Calculated properties

- one Y adatom on free-standing monolayer 1H-MoS2 with a 21.8° pentagon/heptagon tilt grain boundary (Mo-Mo bonded): r²SCAN+rVV10 (remark: this method missed its lab check) adsorption energy at the most stable site, relative to the isolated atom (positive = bound) 6.63 eV, penetration transition-state energy vs. free atom -2.37 eV, formation energy at the most stable site, referenced to bulk Y -2.30 eV, transition-state energy for passing through the sheet, relative to bulk Y 1.96 eV, lowest-energy-site energy with respect to an adatom on the pristine monolayer -3.99 eV, ΔETS for passing through the sheet (ref. adatom on pristine sheet) 0.27 eV
- amorphous InGaZnO4, Ga atom (with a share of the trapped electrons; neighbours O at 1.89, 1.90 and 1.95 Å; nearest metal Zn at 2.50 Å; 1.47 Å from the defect) at an O vacancy (charge 0; the missing O was bonded to 1 Ga and 2 Zn; nearest metals Ga at 1.5 Å, Zn at 1.5 Å, Zn at 2.2 Å, Ga at 3.2 Å and Ga at 3.6 Å): r²SCAN ΔSCF (remark: not checked against measurements; a learned potential made the glass) Ga 2p chemical shift in binding energy, referenced to the average of all Ga sites in the defect-free film -0.54 eV
- gaseous GeMe2(OMe)2⁺, doublet, cation of: dimethoxydimethylgermane: ωB97X-D3(BJ) zero-point energy correction 4.238 eV
- reaction 2 RuCl4(g) + 17/3 SiH3N(CH3)2(g) → Ru2Si3(s) + 8/3 SiHCl3(g) + 17/3 CH3NCH2(g) + 10 H2(g): rev-vdW-DF2 (remark: this method missed its lab check, putting depositions too far uphill) electronic energy of reaction -5.47 eV, Gibbs free energy of reaction at 200 °C and 1 bar partial pressure of each gas -12.64 eV, Gibbs free energy of reaction at 300 °C and 1 bar partial pressure of each gas -13.88 eV, Gibbs free energy of reaction at 400 °C and 1 bar partial pressure of each gas -15.13 eV
- individual V atom on free-standing graphene with a pore-6 defect (six atoms of one ring removed) and 6 N substitutionals on the rim sites, where the atom settles on the sheet: r²SCAN+rVV10 (remark: this method missed its lab check) vertical distance from the sheet midplane 0.00 Å
- gas-phase dissociation GeH3(NHtBu)⁺ → GeH3 + NHtBu⁺ (rearranged): ωB97M-V//ωB97X-D3(BJ) (remark: not checked against measurements) dissociation energy at 0 K 0.21 eV
- gaseous PtH(CH3)Cl2(CO): ωB97X-D3(BJ) (remark: a species has a lower, rearranged form) permanent dipole moment 1.20 D
- alpha-quartz SiO2 [P3221], P on Si's site next to interstitial F, charge +1, spin 1/2, about C1 symmetry, nucleus: P with 4 O at 1.51 to 1.53 Å, part of the defect, 6.15 Å from the atom with the most spin: HSE06 hybrid DFT (remark: HSE06, which gave the structure, may spread the hole too far) net spin within the atom's Voronoi cell 0.000 electrons
- single interstitial Cu atom in a-Ta3N5, q = +2, mean over supercells: r2SCAN meta-GGA (remark: a learned potential made the glass) Q_Bader(Cu) at the initial minimum of the migration path 0.96 e, N↑ − N↓ in the initial state of migration 1 μB, nearest-neighbor distance of Cu in the initial state of migration 2.00 Å, E_strain of the glass (initial state of migration) 1.45 eV
- the gas-phase dissociative electron attachment e⁻ + BCl2(OEt) → BCl2⁻ + OEt: B2GP-PLYP-D3(BJ)//ωB97X-D3(BJ) (remark: not checked against measurements; a structure keeps a stray imaginary mode) thermochemical reaction threshold ΔE(0 K) 4.58 eV
- the gas-phase dissociation Te(tBu)2 → Te(tBu) + tBu: r²SCAN-D4//ωB97X-D3(BJ) (remark: not checked against measurements) bond dissociation energy at 0 K 1.65 eV
- interstitial oxygen near the interface of SiO2 on Si3N4, site in a-SiO2 at 5.5 Å from interface no. 1, coordinated by 2 Si in the 0 state and by 2 Si in the -2 state: r2SCAN meta-GGA (remark: one site in one model; the defect moves or rebonds away from this site; not converged with the cell's size; its depth differs with its charge; the same calculation in HSE06 missed its lab check) U_eff = E(q+1) + E(q−1) − 2E(q) at q = -1 0.02 eV
- AlBr2Cl on Al-terminated gamma-TiAl(110): rev-vdW-DF2 (remark: this method missed its lab check) surface binding energy of the adsorbate, Eb (negative if bound) -2.09 eV, ΔEf [Al(s), HBr(g), HCl(g), H2(g) reference] -5.09 eV
- CC(O)O/Ru(0001) adsorption system: rev-vdW-DF2 (remark: this method missed its lab check) formation energy relative to CH4(g), H2O(g) and H2(g) 2.92 eV
- sapphire (Al2O3), Ce substituting for Al, charge +1, defect conc. 1E20 cm-3, w/o free-carrier scattering: PBEsol (partly with r²SCAN force constants) + T-matrix and Boltzmann transport (remark: the same calculation in r2SCAN missed its lab check on dopants that give free carriers; the defect's scattering is probably a little low; may not be converged in the phonon mesh) lattice thermal conductivity perpendicular to the c axis at 300 K 24.0 W/m·K, c-axis lattice thermal conductivity κL at 300 K 24.2 W/m·K
- gas-phase dissociative ionization e⁻ + Hf(iPr)Cl3 → Hf(iPr)Cl2⁺ (rearranged) + Cl + 2 e⁻: r²SCAN-D4//ωB97X-D3(BJ) (remark: not checked against measurements) thermochemical reaction threshold ΔE(0 K) 12.01 eV
- clean Si(001)-2×1, reaction SiH3CH3(g) → SiH2CH3* + H* (dissociative adsorption; SiH2CH3 goes to the Ge atom and H to the Si atom) at neighbouring atoms of two dimers in one row (bare Si and bare Ge), 2.36 nm² cell: transition-state theory on RPBE//r²SCAN+rVV10 (remark: r2SCAN+rVV10 missed its lab check on barriers; a state with two lone dangling bonds may have a lower, spin-polarized form) decadic logarithm of the rate per available site in 1/s, from the gas phase over the barrier, at 1 Torr and 400 °C -2.9, decadic logarithm of the rate per available site in 1/s, from the gas phase over the barrier, at 1 Torr and 600 °C -1.8, decadic logarithm of the rate per available site in 1/s, from the gas phase over the barrier, at 1 Torr and 800 °C -1.0, decadic logarithm of the rate per available site in 1/s, from the gas phase over the barrier, at 1 Torr and 1000 °C -0.4
- the gas-phase reaction Si(CH3)3(N(CH3)2) + cyclo[CH2SiH2CH2SiH2] → Si(CH3)3(CH2SiH2CH2SiH2N(CH3)2), second reactant: a molecular model of a carbosilane ring of two Si; surface modeled: a low-k organosilicate: ωB97X-D3(BJ) distance in the product between the formerly bonded Si and N atoms 4.54 Å, Mayer bond order between the formerly bonded Si and N atoms in the product 0.00
- reaction TaH(Cp)* → Ta(Cp)* + H* on Si-terminated TaSi2(10-12): optB88-vdW//rev-vdW-DF2 (remark: the same calculation in rev-vdW-DF2 missed its lab check) activation barrier relative to the adsorbed reactant 0.61 eV
- a-HfO2 with a surface OH coverage of 6.7 per nm², reaction [C6H13S]* + HfCp(NMe2)3 → NMe2* + [C6H13S]Hf(C5H5)(NMe2)2 (HfCp(NMe2)3 = (cyclopentadienyl)tris(dimethylamido)hafnium) at a full inhibitor layer of hexanethiol (bound by HexSH + OH* → C6H13S* + H2O; 4.2 per nm²), surface cell area 1.19 nm², p = 10 Pa: transition-state theory on HSE06-D3(BJ)//r²SCAN+rVV10 (remark: not checked against measurements; a higher saddle may lie on the way; from a constrained structure, not a true saddle; in the adsorbed product the ligand only bridges to the surface; one patch of a glass that a learned potential made; other bonds change too; with estimated vibrations) common logarithm of the rate coefficient for the reverse process (per second) at 250 °C 11.0
- an O vacancy with 2 N in place of 2 O beside it near the interface of amorphous HfO2 on amorphous InGa3Zn2O8, 0.7 Å into the amorphous InGa3Zn2O8 from interface 1: HSE06 hybrid DFT (remark: one site in one model; one charge is only metastable; the defect moves or rebonds away from this site; includes a wider rearrangement of the stack; this method missed its lab check) (0/-1) charge transition level above the VBM of amorphous InGa3Zn2O8 6.16 eV, (0/-2) charge transition level above the VBM of amorphous InGa3Zn2O8 4.49 eV
- the aqueous equilibrium [In(C6H4O2)(H2O)4]⁺ ⇌ [In(C6H4O2)(OH)(H2O)3] + H⁺, ligand, in any protonation state: catecholate: ωB97M-V/C-PCM//B3LYP-D4 with no outer waters and a literature proton hydration energy (remark: the same calculation in ωB97M-V/SMD missed its lab check) −log₁₀ Ka (T = 25 °C) -1.7
- CHF3 adsorbed on H-terminated Si(100)-(2×1) with one H per dimer atom, not dissociated, surface concentration 0.85E14 cm-2: r²SCAN+rVV10 closest nonbonded contact between adsorbate F and surface Si 3.42 Å, largest Δd(C-F) on adsorption 0.007 Å, largest Δd(C-H) on adsorption 0.000 Å
- a-Si3N4 surface bearing 4.3 NH2 groups and 4.3 NH groups per nm², reaction Mo(CO)6 → Mo(CO)5* + CO at a full inhibitor layer of butylamine (bound by BuNH2 → C4H11N*; 1.7 per nm²), surface cell area 1.16 nm², p = 10 Pa: transition-state theory on ωB97M-V//r²SCAN+rVV10 (remark: not checked against measurements; its edge-sharing tetrahedra may be unusually reactive; one patch of a glass that a learned potential made; the reference layer relaxed to a lower form; the slab has a lower form; with estimated vibrations) log10 of the net rate per site in s⁻¹ at 150 °C, ignoring competing reactions -6.2, log10 of the net rate per site in s⁻¹ at 250 °C, ignoring competing reactions -5.0, log10 of the net rate per site in s⁻¹ at 350 °C, ignoring competing reactions -4.2